DFT results

Compound	Symmetry	System	Functional	Remark	WF [eV]
TiB	Cmcm	(100) surface, 8.1 Å film	HSE06	-	3.82
Ti2Ni3Si4	P-3m1	(11-20) surface, 3.8 Å film	HSE06	-	4.40
V3PtN	C2/m	(100) surface, 4.4 Å film	r2SCAN+SOC	-	4.79
Mo$_5$Sc(010) surface	Cmmm, no. 65	thickness t = 9.6 Å	PBEsol	-	4.02
SnZr$_2$Mg(100) surface	I4/mmm, no. 139	thickness t = 8.6 Å	MS1	-	3.74
Pt5Cu	C2/m	(110) surface, 5.3 Å film	WC	-	5.59
ZnCr$_4$V$_5$(110) surface	P4/mmm, no. 123	thickness t = 4.1 Å	PBEsol	-	4.69
AlCoIrHf(110) surface	F$\bar{4}$3m, no. 216	thickness t = 4.3 Å	vdW-DF-cx	-	3.93
AlRu$_3$Nb$_2$(110) surface	P4/mmm, no. 123	thickness t = 6.6 Å	HSE06	-	4.66
Sc4Te4Se	C2/m	(110) surface, 3.8 Å film	r2SCAN+SOC	-	4.02
Al$_4$NiSc$_2$Si$_2$(101) surface	I4/mmm, no. 139	thickness t = 7.8 Å	PBEsol	-	4.23
PbZr$_2$C MAX phase(11$\bar{2}$0) surface	-	thickness t = 6.7 Å	r2SCAN	-	3.32
Al$_3$Ag$_3$Co$_2$(010) surface	Cm, no. 8	thickness t = 4.3 Å	HSE03	doubtful	4.10
ZnAu$_3$Y$_3$Mg$_2$(010) surface	Amm2, no. 38	thickness t = 6.5 Å	PBEsol	-	3.31
Ti5Ru4Pd	P4/mmm	(110) surface, 8.7 Å film	HSE06	-	4.49
FeRu$_2$V$_5$(100) surface	I4/mmm, no. 139	thickness t = 10.3 Å	r2SCAN	-	4.77